{"formula": "GaAl2PAs2", "sg": "P3m1", "case": "at p = 1 GPa", "xc": "r2SCAN meta-GGA", "a-axis lattice constant [Å]": 3.947, "unit-cell edge length c [Å]": 9.662, "crystal density [g/cm^3]": 3.878, "⟨d_NN⟩ [Å]": 2.402, "shortest Ga nearest-neighbour distance [Å]": 2.429, "largest Ga–ligand distance in the first coordination shell [Å]": 2.440}
{"formula": "CoZn5", "sg": "R32", "xc": "r2SCAN meta-GGA", "a-axis lattice constant [Å]": 4.577, "unit-cell edge length c [Å]": 12.79, "crystal density [g/cm^3]": 8.286, "⟨d_NN⟩ [Å]": 2.595}
{"formula": "Cs2AuCl", "sg": "Cmcm", "case": "+1.2% biaxial strain in the (001) plane", "xc": "HSE06 hybrid DFT", "a-axis lattice constant [Å]": 5.090, "unit-cell edge length b [Å]": 27.85, "unit-cell edge length c [Å]": 4.992, "crystal density [g/cm^3]": 4.677, "⟨d_NN⟩ [Å]": 3.382, "shortest Cs nearest-neighbour distance [Å]": 3.485}
{"formula": "scandium orthotantalate (ScTaO4)", "sg": "C2/c", "case": "-3.6% isotropic strain within the (001) plane", "xc": "HSE06 hybrid DFT", "a-axis lattice constant [Å]": 6.513, "unit-cell edge length b [Å]": 10.25, "unit-cell edge length c [Å]": 4.959, "crystal density [g/cm^3]": 7.569, "⟨d_NN⟩ [Å]": 1.933, "shortest Sc nearest-neighbour distance [Å]": 2.101}
{"formula": "MgGe2", "sg": "R-3m", "xc": "DFT (PBEsol)", "a-axis lattice constant [Å]": 3.910, "unit-cell edge length c [Å]": 14.04, "crystal density [g/cm^3]": 4.543, "⟨d_NN⟩ [Å]": 2.649}
{"formula": "YHfSb", "sg": "I4/mmm", "xc": "r2SCAN meta-GGA", "a-axis lattice constant [Å]": 4.260, "unit-cell edge length c [Å]": 16.53, "crystal density [g/cm^3]": 8.617, "⟨d_NN⟩ [Å]": 3.051, "mean Hf–neighbor distance (8 nearest neighbors) [Å]": 3.025}
{"formula": "Ir3Au", "sg": "R-3m", "case": "+1% isotropic strain within the (0001) plane", "xc": "r2SCAN meta-GGA", "a-axis lattice constant [Å]": 2.785, "unit-cell edge length c [Å]": 27.07, "crystal density [g/cm^3]": 21.20, "⟨d_NN⟩ [Å]": 2.704, "shortest Ir nearest-neighbour distance [Å]": 2.677, "largest Ir–ligand distance in the first coordination shell [Å]": 2.865}
{"formula": "Al4P3As", "sg": "R3m", "case": "-1% biaxial strain in the (0001) plane", "xc": "r2SCAN meta-GGA", "a-axis lattice constant [Å]": 3.866, "unit-cell edge length c [Å]": 38.46, "crystal density [g/cm^3]": 2.760, "⟨d_NN⟩ [Å]": 2.372, "shortest P nearest-neighbour distance [Å]": 2.367, "largest P–ligand distance in the first coordination shell [Å]": 2.370}
{"formula": "barium zinc oxysulfide (BaZnOS)", "sg": "P3m1", "xc": "HSE06 hybrid DFT", "a-axis lattice constant [Å]": 4.026, "unit-cell edge length c [Å]": 6.140, "crystal density [g/cm^3]": 4.832, "⟨d_NN⟩ [Å]": 2.194, "mean Ba–neighbor distance (3 nearest neighbors) [Å]": 2.510}
{"formula": "GaBNAs", "sg": "P-6m2", "xc": "HSE06+D3", "a-axis lattice constant [Å]": 3.267, "unit-cell edge length c [Å]": 7.207, "crystal density [g/cm^3]": 4.224, "⟨d_NN⟩ [Å]": 1.886, "shortest B nearest-neighbour distance [Å]": 1.886, "largest B–ligand distance in the first coordination shell [Å]": 1.886}
{"formula": "CdGe3C2", "sg": "P3m1", "case": "at p = 5 GPa", "xc": "r2SCAN meta-GGA", "a-axis lattice constant [Å]": 3.415, "unit-cell edge length c [Å]": 9.458, "crystal density [g/cm^3]": 6.161, "⟨d_NN⟩ [Å]": 1.964, "avg. NN distance at the Cd site (3 neighbors) [Å]": 2.243}
{"formula": "InGa2BSb3P", "sg": "Cm", "case": "+2% isotropic strain within the (010) plane", "xc": "r2SCAN meta-GGA", "a-axis lattice constant [Å]": 14.16, "unit-cell edge length b [Å]": 4.049, "unit-cell edge length c [Å]": 7.338, "crystal density [g/cm^3]": 5.294, "⟨d_NN⟩ [Å]": 2.383, "shortest In nearest-neighbour distance [Å]": 2.570}
{"formula": "LaSc2In3", "sg": "P4/mmm", "xc": "r2SCAN meta-GGA", "a-axis lattice constant [Å]": 3.654, "unit-cell edge length c [Å]": 11.24, "crystal density [g/cm^3]": 6.341, "⟨d_NN⟩ [Å]": 3.142}
{"formula": "HfCo2Ag", "sg": "P4/mmm", "xc": "r2SCAN meta-GGA", "a-axis lattice constant [Å]": 4.006, "unit-cell edge length c [Å]": 3.524, "crystal density [g/cm^3]": 11.87, "⟨d_NN⟩ [Å]": 2.668, "mean Ag–neighbor distance (12 nearest neighbors) [Å]": 2.723}
{"formula": "Fr2NbSeCl5", "sg": "I4mm", "case": "uniaxial strain ε = -1.5% along [001]", "xc": "r2SCAN meta-GGA", "a-axis lattice constant [Å]": 7.570, "unit-cell edge length c [Å]": 10.49, "crystal density [g/cm^3]": 4.391, "⟨d_NN⟩ [Å]": 2.715, "shortest Nb nearest-neighbour distance [Å]": 2.331, "largest Nb–ligand distance in the first coordination shell [Å]": 2.586}
{"formula": "ReB2-type RuB2", "sg": "P63/mmc", "case": "+1% uniaxial strain along [0001]", "xc": "r2SCAN meta-GGA", "a-axis lattice constant [Å]": 2.904, "unit-cell edge length c [Å]": 7.318, "crystal density [g/cm^3]": 7.622, "⟨d_NN⟩ [Å]": 1.965, "shortest Ru nearest-neighbour distance [Å]": 2.211, "largest Ru–ligand distance in the first coordination shell [Å]": 2.216, "observed": "unstrained RuB2 (Pmmn): density = 7.567 g/cm³ (X-ray)"}
{"formula": "ordered In0.5Al0.5P", "sg": "P-4m2", "case": "at p = 0.5 GPa", "xc": "HSE06 hybrid DFT", "a-axis lattice constant [Å]": 4.008, "unit-cell edge length c [Å]": 11.36, "crystal density [g/cm^3]": 3.708, "⟨d_NN⟩ [Å]": 2.437, "shortest In nearest-neighbour distance [Å]": 2.520, "largest In–ligand distance in the first coordination shell [Å]": 2.530}
{"formula": "NaIn2GaI4", "sg": "P2/m", "xc": "r2SCAN meta-GGA", "a-axis lattice constant [Å]": 8.224, "unit-cell edge length b [Å]": 4.735, "unit-cell edge length c [Å]": 8.394, "crystal density [g/cm^3]": 4.458, "⟨d_NN⟩ [Å]": 3.326, "β (conventional cell) [°]": 109.0}
{"formula": "B5N2P2As", "sg": "I-4m2", "case": "at p = 7.5 GPa", "xc": "r2SCAN meta-GGA", "a-axis lattice constant [Å]": 2.972, "unit-cell edge length c [Å]": 21.09, "crystal density [g/cm^3]": 3.903, "⟨d_NN⟩ [Å]": 1.782, "shortest B nearest-neighbour distance [Å]": 1.703, "largest B–ligand distance in the first coordination shell [Å]": 1.892}
{"formula": "NdCoSi3", "sg": "I4mm", "xc": "DFT (PBEsol)", "a-axis lattice constant [Å]": 4.043, "unit-cell edge length c [Å]": 9.541, "crystal density [g/cm^3]": 6.121, "⟨d_NN⟩ [Å]": 2.372}
{"formula": "Ba2ScBiO6", "sg": "R-3", "case": "-1% biaxial strain in the (0001) plane", "xc": "DFT (PBEsol)", "a-axis lattice constant [Å]": 5.845, "unit-cell edge length c [Å]": 14.53, "crystal density [g/cm^3]": 7.237, "⟨d_NN⟩ [Å]": 2.220, "shortest Bi nearest-neighbour distance [Å]": 2.089, "largest Bi–ligand distance in the first coordination shell [Å]": 2.089}
{"formula": "Ba3InO", "sg": "Pm-3m", "xc": "r2SCAN meta-GGA", "a-axis lattice constant [Å]": 5.506, "crystal density [g/cm^3]": 5.399, "⟨d_NN⟩ [Å]": 2.981, "shortest O nearest-neighbour distance [Å]": 2.753, "largest O–ligand distance in the first coordination shell [Å]": 2.753}
{"formula": "platinum monosulfide (PtS)", "sg": "P42/m", "xc": "r2SCAN meta-GGA", "a-axis lattice constant [Å]": 6.450, "unit-cell edge length c [Å]": 6.616, "crystal density [g/cm^3]": 10.96, "⟨d_NN⟩ [Å]": 2.325, "shortest S nearest-neighbour distance [Å]": 2.315, "largest S–ligand distance in the first coordination shell [Å]": 2.359, "observed": "PtS (P42/mmc): density = 10.04 g/cm³ (300 K)"}
{"formula": "α-sodium cobalt oxide", "xc": "DFT (PBEsol)", "a-axis lattice constant [Å]": 2.890, "unit-cell edge length c [Å]": 15.44, "crystal density [g/cm^3]": 5.081, "⟨d_NN⟩ [Å]": 2.024, "shortest O nearest-neighbour distance [Å]": 1.926, "largest O–ligand distance in the first coordination shell [Å]": 1.926, "observed": "a = 2.88, c = 15.58 Å (rhombohedral, ABCABC oxygen packing, powder)"}
{"formula": "CuInGe2O6", "sg": "R3", "xc": "r2SCAN meta-GGA", "a-axis lattice constant [Å]": 5.150, "unit-cell edge length c [Å]": 13.17, "crystal density [g/cm^3]": 6.910, "⟨d_NN⟩ [Å]": 1.922, "mean Ge–neighbor distance (6 nearest neighbors) [Å]": 1.930}
{"formula": "SnPbGe2", "sg": "Pmc21", "case": "-0.8% isotropic strain within the (001) plane", "xc": "r2SCAN meta-GGA", "a-axis lattice constant [Å]": 4.357, "unit-cell edge length b [Å]": 7.558, "unit-cell edge length c [Å]": 7.256, "crystal density [g/cm^3]": 6.549, "⟨d_NN⟩ [Å]": 2.661, "shortest Sn nearest-neighbour distance [Å]": 2.641}
{"formula": "rock-salt CaO", "sg": "Fm-3m", "xc": "r2SCAN meta-GGA", "a-axis lattice constant [Å]": 4.795, "crystal density [g/cm^3]": 3.379, "⟨d_NN⟩ [Å]": 2.397, "observed": "a = 4.8 Å (sodium chloride structure, 298 K), density = 3.32 g/cm³ (293 K, approximate)"}
{"formula": "Ga7PAs5Sb", "sg": "R3m", "xc": "r2SCAN meta-GGA", "a-axis lattice constant [Å]": 4.033, "unit-cell edge length c [Å]": 69.20, "crystal density [g/cm^3]": 5.188, "⟨d_NN⟩ [Å]": 2.446}
{"formula": "ordered Mg0.5Zn0.5O", "sg": "P4/nmm", "xc": "r2SCAN meta-GGA", "a-axis lattice constant [Å]": 2.999, "unit-cell edge length c [Å]": 8.475, "crystal density [g/cm^3]": 5.303, "⟨d_NN⟩ [Å]": 2.101, "shortest Zn nearest-neighbour distance [Å]": 2.120, "largest Zn–ligand distance in the first coordination shell [Å]": 2.145}
{"formula": "MgZnSSe", "sg": "Pmm2", "case": "+2% biaxial strain in the (001) plane", "xc": "r2SCAN meta-GGA", "a-axis lattice constant [Å]": 4.062, "unit-cell edge length b [Å]": 4.096, "unit-cell edge length c [Å]": 5.526, "crystal density [g/cm^3]": 3.625, "⟨d_NN⟩ [Å]": 2.425, "shortest Zn nearest-neighbour distance [Å]": 2.389}
{"formula": "Ru3Zn", "sg": "P-6m2", "xc": "r2SCAN meta-GGA", "a-axis lattice constant [Å]": 2.714, "unit-cell edge length c [Å]": 8.517, "crystal density [g/cm^3]": 11.27, "⟨d_NN⟩ [Å]": 2.619, "shortest Zn nearest-neighbour distance [Å]": 2.694, "largest Zn–ligand distance in the first coordination shell [Å]": 2.714}
{"formula": "ZnGaAlS2O2", "sg": "C2", "case": "+2% isotropic strain within the (001) plane", "xc": "HSE06 hybrid DFT", "a-axis lattice constant [Å]": 6.903, "unit-cell edge length b [Å]": 9.488, "unit-cell edge length c [Å]": 4.888, "crystal density [g/cm^3]": 3.584, "⟨d_NN⟩ [Å]": 1.980, "shortest Al nearest-neighbour distance [Å]": 1.784}